NiO2Sr (Cmcm, orthorhombic) by r2SCAN+U → lattice thermal conductivity along the least conductive direction at 300 K (r2SCAN) 3.60 W m-1 K-1, lattice thermal conductivity anisotropy κ_max/κ_min at 300 K (r2SCAN) 2.2, mean fractional phonon linewidth at T = 300 K from r²SCAN Boltzmann transport calculations 3.0 %, maximum directional lattice thermal conductivity at 300 K from the Boltzmann transport equation with r2SCAN 7.75 W m-1 K-1, mean free path above which phonons carry half of the heat at 300 K (Boltzmann transport, r²SCAN) 26.8 nm, κ_L (avg., isotopically pure, 300 K, r2SCAN-BTE) 5.69 W m-1 K-1